| compound | case | method | remark | energy of the heaped or upright form less the flat-lying form [eV] |
|---|---|---|---|---|
| 3-atom Re cluster on the bare MgO(100) surface | adsorbed without reacting with the surface | rev-vdW-DF2 | the same calculation in r2SCAN+rVV10 missed its lab check; the flat form isn't level | -0.14 |